When LuMnBO$_{5}$ (P2$_{1}$/c, #14) is calculated with r2SCAN+U, the density ρ is 6.40 g/cm³.
We ran r²SCAN on Tl$_{5}$PbSi$_{3}$ (P$\bar{3}$m1, #164) and found that its density ρ is 8.75 g/cm³, its formation energy ΔE$_{cp}$ relative to the most competing phases is 40 meV/atom and its electronic DOS g(E$_{F}$) is 0.32 per eV per atom.
We ran r²SCAN on Sn2Sb2O5 (P21/c) and found that its density ρ is 6.70 g/cm³, its formation energy ΔE$_{cp}$ relative to the most competing phases is 63 meV/atom, its E$_{coh}$ per atom is 4.31 eV per atom and its electronic DOS g(E$_{F}$) is 0.09 per eV per atom.
We ran r²SCAN on NaMgAs (P4/nmm) and found that its density ρ is 2.96 g/cm³, its formation energy ΔE$_{cp}$ relative to the most competing phases is -96 meV/atom and its E$_{coh}$ per atom is 2.68 eV per atom.
We ran r²SCAN on Na$_{2}$BeSiO$_{4}$ (I$\bar{4}$, #82) and found that its density ρ is 2.91 g/cm³, its formation energy ΔE$_{cp}$ relative to the most competing phases is 10 meV/atom and its E$_{coh}$ per atom is 5.42 eV per atom.
We ran GGA-PBEsol on Ti$_{2}$MnGa$_{5}$ (P4/mmm, #123) and found that its density ρ is 7.24 g/cm³, its formation energy ΔE$_{cp}$ relative to the most competing phases is 3 meV/atom and its electronic DOS g(E$_{F}$) is 0.33 per eV per atom.
When ScGaTe$_{2}$Se (Cmc2$_{1}$, #36) is calculated with r2SCAN+rVV10, the density ρ is 5.13 g/cm³, the formation energy ΔE$_{cp}$ relative to the most competing phases is 40 meV/atom and the E$_{coh}$ per atom is 4.04 eV per atom.
When CaMgO$_{2}$ (P4/n, #85) is calculated with r²SCAN, the density ρ is 3.33 g/cm³, the formation energy ΔE$_{cp}$ relative to the most competing phases is 117 meV/atom and the E$_{coh}$ per atom is 5.35 eV per atom.
We ran r2SCAN+rVV10 on CdZnSnSb2Se (P3m1) and found that its density ρ is 5.67 g/cm³, its formation energy ΔE$_{cp}$ relative to the most competing phases is 57 meV/atom, its E$_{coh}$ per atom is 2.72 eV per atom and its electronic DOS g(E$_{F}$) is 0.09 per eV per atom.
We ran r2SCAN+rVV10 on Fe$_{3}$Sb$_{2}$ (P2$_{1}$/m, #11) and found that its density ρ is 8.06 g/cm³, its formation energy ΔE$_{cp}$ relative to the most competing phases is 57 meV/atom, its E$_{coh}$ per atom is 4.02 eV per atom and its electronic DOS g(E$_{F}$) is 0.53 per eV per atom.
We ran r²SCAN on Ge3O5 (P21/c) and found that its density ρ is 5.62 g/cm³, its formation energy ΔE$_{cp}$ relative to the most competing phases is 30 meV/atom and its E$_{coh}$ per atom is 4.90 eV per atom.
We ran r2SCAN+rVV10 on CdTe and found that its density ρ is 5.75 g/cm³, its formation energy ΔE$_{cp}$ relative to the most competing phases is -287 meV/atom and its E$_{coh}$ per atom is 2.43 eV per atom. Measurements on CdTe (F-43m) find a density of 5.854 g/cm³ (given as specific gravity) and a cohesive energy of 99 kcal/mol (ZnS type, atomization enthalpy at 298 K, thermochemical cycle).
When SrMn3HfN5 (C2/c) is calculated with r²SCAN, the density ρ is 6.61 g/cm³, the formation energy ΔE$_{cp}$ relative to the most competing phases is 78 meV/atom and the E$_{coh}$ per atom is 5.10 eV per atom.
We ran r²SCAN on Fe$_{2}$Ga$_{3}$Al$_{5}$ (P2$_{1}$, #4) and found that its density ρ is 4.72 g/cm³, its formation energy ΔE$_{cp}$ relative to the most competing phases is 43 meV/atom, its E$_{coh}$ per atom is 3.70 eV per atom and its electronic DOS g(E$_{F}$) is 0.12 per eV per atom.
When Mn$_{2}$ZnAl (Fm$\bar{3}$m, #225) is calculated with r²SCAN, the density ρ is 5.96 g/cm³, the formation energy ΔE$_{cp}$ relative to the most competing phases is 44 meV/atom, the E$_{coh}$ per atom is 3.05 eV per atom and the electronic DOS g(E$_{F}$) is 0.50 per eV per atom.
We ran r2SCAN+U on Sr$_{8}$Ti$_{5}$Re$_{3}$O$_{24}$ (P4/m, #83) and found that its density ρ is 6.42 g/cm³ and its formation energy ΔE$_{cp}$ relative to the most competing phases is 15 meV/atom.
We ran r²SCAN on TaNbSi$_{2}$N$_{6}$ (P2$_{1}$, #4) and found that its density ρ is 5.90 g/cm³, its formation energy ΔE$_{cp}$ relative to the most competing phases is 82 meV/atom and its E$_{coh}$ per atom is 6.39 eV per atom.
When Ag$_{12}$CuAu$_{3}$Te$_{6}$S$_{2}$ (R32, #155) is calculated with r2SCAN+rVV10, the density ρ is 8.71 g/cm³, the formation energy ΔE$_{cp}$ relative to the most competing phases is 19 meV/atom and the E$_{coh}$ per atom is 3.20 eV per atom.
When Hg$_{3}$Cd$_{2}$Te$_{5}$ (P3$_{2}$21, #154) is calculated with r2SCAN+rVV10, the density ρ is 7.89 g/cm³, the formation energy ΔE$_{cp}$ relative to the most competing phases is 35 meV/atom and the E$_{coh}$ per atom is 2.01 eV per atom.
When Cr$_{2}$WO$_{4}$Cl$_{4}$ (I4$_{1}$/amd, #141) is calculated with r2SCAN+U, the density ρ is 2.90 g/cm³ and the formation energy ΔE$_{cp}$ relative to the most competing phases is 55 meV/atom.
We ran r2SCAN+rVV10 on YBiIn$_{2}$O$_{6}$ (Pbcm, #57) and found that its density ρ is 7.47 g/cm³, its formation energy ΔE$_{cp}$ relative to the most competing phases is 17 meV/atom and its E$_{coh}$ per atom is 5.19 eV per atom.
When GeIr$_{2}$O$_{5}$ (Cc, #9) is calculated with r²SCAN, the density ρ is 10.48 g/cm³, the formation energy ΔE$_{cp}$ relative to the most competing phases is 82 meV/atom, the E$_{coh}$ per atom is 5.17 eV per atom and the electronic DOS g(E$_{F}$) is 0.33 per eV per atom.
When AgAsSe3 (Pna21) is calculated with r2SCAN+rVV10, the density ρ is 5.14 g/cm³, the formation energy ΔE$_{cp}$ relative to the most competing phases is 36 meV/atom and the E$_{coh}$ per atom is 2.95 eV per atom.
We ran r2SCAN+rVV10 on TiCu$_{4}$As$_{2}$P$_{2}$ (P3m1, #156) and found that its density ρ is 6.05 g/cm³, its formation energy ΔE$_{cp}$ relative to the most competing phases is 42 meV/atom, its E$_{coh}$ per atom is 4.15 eV per atom and its electronic DOS g(E$_{F}$) is 0.30 per eV per atom.